Simulation summary

Formula; Symmetry; Theory; Result
rhombohedral MgTi2VO6; No. 146; r2SCAN+U; "root-mean-square displacement of Mg along one axis at 0 K 0.049 Å; root-mean-square displacement of Ti along one axis at 0 K 0.038 Å; root-mean-square displacement of V along one axis at 0 K 0.038 Å; root-mean-square displacement of O along one axis at 0 K 0.053 Å"
ZnMnS2; P3m1; r2SCAN; "root-mean-square displacement of Zn along one axis at 0 K 0.049 Å; root-mean-square displacement of Mn along one axis at 0 K 0.051 Å; root-mean-square displacement of S along one axis at 0 K 0.052 Å"
trigonal YInSe3; No. 156; r2SCAN+rVV10; "root-mean-square displacement of Y along one axis at 0 K 0.042 Å; root-mean-square displacement of In along one axis at 0 K 0.042 Å; root-mean-square displacement of Se along one axis at 0 K 0.045 Å"
Hg2CdTe2Se; Cmc21; r2SCAN+rVV10; "root-mean-square displacement of Hg along one axis at 0 K 0.050 Å; root-mean-square displacement of Cd along one axis at 0 K 0.050 Å; root-mean-square displacement of Te along one axis at 0 K 0.044 Å; root-mean-square displacement of Se along one axis at 0 K 0.047 Å"
monoclinic Zn3Se2S; No. 9; r2SCAN; "root-mean-square displacement of Zn along one axis at 0 K 0.048 Å; root-mean-square displacement of Se along one axis at 0 K 0.041 Å; root-mean-square displacement of S along one axis at 0 K 0.049 Å"
Cu2HgSnSeS3; Cm; r2SCAN; "root-mean-square displacement of Cu along one axis at 0 K 0.055 Å; root-mean-square displacement of Hg along one axis at 0 K 0.044 Å; root-mean-square displacement of Sn along one axis at 0 K 0.039 Å; root-mean-square displacement of Se along one axis at 0 K 0.043 Å; root-mean-square displacement of S along one axis at 0 K 0.052 Å"
orthorhombic GeO; No. 19; r2SCAN; "root-mean-square displacement of Ge along one axis at 0 K 0.044 Å; root-mean-square displacement of O along one axis at 0 K 0.061 Å"
Ag2B2Se3S; C2; r2SCAN; "root-mean-square displacement of Ag along one axis at 0 K 0.051 Å; root-mean-square displacement of B along one axis at 0 K 0.060 Å; root-mean-square displacement of Se along one axis at 0 K 0.041 Å; root-mean-square displacement of S along one axis at 0 K 0.049 Å"
monoclinic GeSiON2; No. 4; r2SCAN; "root-mean-square displacement of Ge along one axis at 0 K 0.033 Å; root-mean-square displacement of Si along one axis at 0 K 0.039 Å; root-mean-square displacement of O along one axis at 0 K 0.058 Å; root-mean-square displacement of N along one axis at 0 K 0.051 Å"
orthorhombic CoCrSe2; No. 25; r2SCAN+rVV10; "root-mean-square displacement of Co along one axis at 0 K 0.046 Å; root-mean-square displacement of Cr along one axis at 0 K 0.045 Å; root-mean-square displacement of Se along one axis at 0 K 0.044 Å"
orthorhombic Li2Ga2GeS6; No. 43; r2SCAN; "root-mean-square displacement of Li along one axis at 0 K 0.117 Å; root-mean-square displacement of Ga along one axis at 0 K 0.045 Å; root-mean-square displacement of Ge along one axis at 0 K 0.043 Å; root-mean-square displacement of S along one axis at 0 K 0.056 Å"
monoclinic Na2ZnGe2S6; No. 9; r2SCAN; "root-mean-square displacement of Na along one axis at 0 K 0.085 Å; root-mean-square displacement of Zn along one axis at 0 K 0.051 Å; root-mean-square displacement of Ge along one axis at 0 K 0.043 Å; root-mean-square displacement of S along one axis at 0 K 0.058 Å"
monoclinic Cu2HgSnTe3Se; No. 8; r2SCAN+rVV10; "root-mean-square displacement of Cu along one axis at 0 K 0.054 Å; root-mean-square displacement of Hg along one axis at 0 K 0.045 Å; root-mean-square displacement of Sn along one axis at 0 K 0.040 Å; root-mean-square displacement of Te along one axis at 0 K 0.040 Å; root-mean-square displacement of Se along one axis at 0 K 0.045 Å"
tetragonal NiTaO4; No. 109; r2SCAN+U; "root-mean-square displacement of Ni along one axis at 0 K 0.036 Å; root-mean-square displacement of Ta along one axis at 0 K 0.029 Å; root-mean-square displacement of O along one axis at 0 K 0.054 Å"
tetragonal SnMoO4; No. 109; r2SCAN; "root-mean-square displacement of Sn along one axis at 0 K 0.029 Å; root-mean-square displacement of Mo along one axis at 0 K 0.030 Å; root-mean-square displacement of O along one axis at 0 K 0.053 Å"
TiV3O8; P1; r2SCAN+U; "root-mean-square displacement of Ti along one axis at 0 K 0.037 Å; root-mean-square displacement of V along one axis at 0 K 0.037 Å; root-mean-square displacement of O along one axis at 0 K 0.056 Å"
rhombohedral SnP2Se6; No. 146; r2SCAN+rVV10; "root-mean-square displacement of Sn along one axis at 0 K 0.041 Å; root-mean-square displacement of P along one axis at 0 K 0.047 Å; root-mean-square displacement of Se along one axis at 0 K 0.048 Å"
tetragonal BaGeAs2; No. 122; r2SCAN+rVV10; "root-mean-square displacement of Ba along one axis at 0 K 0.044 Å; root-mean-square displacement of Ge along one axis at 0 K 0.043 Å; root-mean-square displacement of As along one axis at 0 K 0.047 Å"
SrBi2SnS6; R3; r2SCAN+rVV10; "root-mean-square displacement of Sr along one axis at 0 K 0.047 Å; root-mean-square displacement of Bi along one axis at 0 K 0.038 Å; root-mean-square displacement of Sn along one axis at 0 K 0.039 Å; root-mean-square displacement of S along one axis at 0 K 0.057 Å"
trigonal InGa2F9; No. 150; r2SCAN; "root-mean-square displacement of In along one axis at 0 K 0.035 Å; root-mean-square displacement of Ga along one axis at 0 K 0.037 Å; root-mean-square displacement of F along one axis at 0 K 0.063 Å"
monoclinic IrO2F; No. 9; r2SCAN; "root-mean-square displacement of Ir along one axis at 0 K 0.025 Å; root-mean-square displacement of O along one axis at 0 K 0.054 Å; root-mean-square displacement of F along one axis at 0 K 0.056 Å"
orthorhombic SrGeS2; No. 26; r2SCAN; "root-mean-square displacement of Sr along one axis at 0 K 0.044 Å; root-mean-square displacement of Ge along one axis at 0 K 0.047 Å; root-mean-square displacement of S along one axis at 0 K 0.055 Å"
monoclinic C4H4O4N2; No. 14; r2SCAN+rVV10; "root-mean-square displacement of C along one axis at 0 K 0.070 Å; root-mean-square displacement of H along one axis at 0 K 0.141 Å; root-mean-square displacement of O along one axis at 0 K 0.086 Å; root-mean-square displacement of N along one axis at 0 K 0.067 Å"
orthorhombic Sr2YGaS5; No. 36; r2SCAN; "root-mean-square displacement of Sr along one axis at 0 K 0.045 Å; root-mean-square displacement of Y along one axis at 0 K 0.040 Å; root-mean-square displacement of Ga along one axis at 0 K 0.044 Å; root-mean-square displacement of S along one axis at 0 K 0.053 Å"